First-principles data

Calculations on a H<sub>i</sub> center in cubic K<sub>2</sub>AgSb<sub>3</sub>O<sub>9</sub> (Pn-3) with DFT-HSE06 yield a transition level ε(+/0) measured from the VBM of 2.86 eV and a transition level ε(+/0) measured down from the CBM of 0.05 eV.
Calculations on a S<sub>O</sub>-Sn<sub>Si</sub> pair in alpha-quartz SiO<sub>2</sub> with DFT-HSE06 yield a pairing energy (energy released on pairing) for (S<sub>O</sub>-Sn<sub>Si</sub>)[+] formed from S<sub>O</sub>[+] + Sn<sub>Si</sub>[0] of 0.65 eV and a pairing energy (energy released on pairing) for (S<sub>O</sub>-Sn<sub>Si</sub>)[0] formed from S<sub>O</sub>[0] + Sn<sub>Si</sub>[0] of 0.86 eV.
With DD-RSH-CAM, we obtain for a Tm<sub>i</sub> center in tetragonal TmOI (P4/nmm) (remark: 4f levels left out) a transition level ε(3+/2+) measured from the VBM of 1.97 eV, a transition level ε(3+/2+) measured down from the CBM of 3.01 eV, a transition level ε(2+/+) measured from the VBM of 3.39 eV, a transition level ε(2+/+) measured down from the CBM of 1.59 eV, a transition level ε(+/0) measured from the VBM of 3.86 eV and a transition level ε(+/0) measured down from the CBM of 1.12 eV.
With r2SCAN with HSE06 band edges, we obtain for a vanadium-on-Sc antisite in orthorhombic ScVO<sub>4</sub> (Cmcm) (remark: further charges may be stable) a transition level ε(2+/+) measured from the VBM of 1.66 eV, a transition level ε(2+/+) measured down from the CBM of 2.97 eV, a transition level ε(+/0) measured from the VBM of 2.66 eV, a transition level ε(+/0) measured down from the CBM of 1.97 eV, a transition level ε(0/-) measured from the VBM of 3.69 eV and a transition level ε(0/-) measured down from the CBM of 0.93 eV.
With r2SCAN+rVV10, we obtain for the (101) surface plane of tetragonal ZnSnBi<sub>2</sub> (I-42d) (a half layer of Bi termination above Zn) an azimuthally averaged tensile surface stress of 1.0 N/m.
Calculations on a V<sub>Te</sub> center in rhombohedral BiSb<sub>3</sub>Te<sub>6</sub> (R3m) (3a position with (x, y, z) = (0, 0, 0.91)) with r2SCAN+rVV10 with HSE06 band edges (remark: further charges may be stable) yield a transition level ε(2+/0) measured from the VBM of 0.30 eV and a transition level ε(2+/0) measured down from the CBM of 0.24 eV.
With DFT-r2SCAN, we obtain for a random alloy of Y1.5La0.5O3 (Ia-3) a formation enthalpy of -3.8 eV per atom.
Calculations on the (100) surface plane of CsCl-type LiHg (Pm-3m) (Hg termination above Li and, on the other side, Li termination above Hg) with DFT-r2SCAN yield a γ<sub>avg</sub> of 0.64 J m⁻² and an average isotropic surface stress (positive = tensile) of 0.4 N/m.
With r2SCAN+rVV10, we obtain for the (100) surface of PdSe2O5 (C2/c) (ending in Se over 2 O) an outward displacement of the outermost Se atoms relative to the slab centre of -0.01 angstrom.
With DFT-r2SCAN, we obtain for the (10-10) surface plane of trigonal CaAl<sub>2</sub>Ge<sub>2</sub> (P-3m1) (AlGe termination above AlGe and, on the other side, Ca termination above AlGe) a γ<sub>avg</sub> of 1.13 J m⁻² and an average isotropic surface stress (positive = tensile) of 0.7 N/m.
Calculations on a H<sub>i</sub> center in monoclinic Dy<sub>2</sub>OS<sub>2</sub> (P2<sub>1</sub>/c) (under the most favorable growth conditions for the defect) with r2SCAN with HSE06 band edges yield an E<sub>form</sub> at the VBM (q = +1) of 0.02 eV, an E<sub>form</sub> at the VBM (q = 0) of 2.70 eV and an E<sub>form</sub> at the VBM (q = -1) of 3.85 eV.
Calculations on interstitial H in CrVO4-type InPO4 (Cmcm) with r2SCAN with HSE06 band edges (remark: further charges may be stable) yield a FWHM at 300 K of the luminescence from hole capture by a centre of charge 0 of 0.82 eV.
Calculations on the (101) surface plane of tetragonal Na<sub>2</sub>Ti<sub>2</sub>Sb<sub>2</sub>O (I4/mmm) (a half layer of Na termination above Sb) with DFT-r2SCAN yield a WF of 3.6 eV.
Calculations on MgSb2F12 (C2) with r2SCAN+rVV10 yield a formation energy relative to the convex hull of 9 meV atom⁻¹, a cohesive energy E<sub>c</sub> of 3.99 eV per atom, a D<sub>calc</sub> of 4.36 g/cm³ and a formation energy per atom including spin-orbit coupling of -2.776 eV per atom.
With DFT-r2SCAN, we obtain for the (101) surface plane of tetragonal LaOs<sub>2</sub>Si<sub>2</sub> (I4/mmm) (Si termination above Os) a WF of 4.7 eV.
With DFT-r2SCAN, we obtain for the (101) surface plane of tetragonal LaCoAsN (P4/nmm) (La termination above Co) a surface energy of 1.4 J m⁻².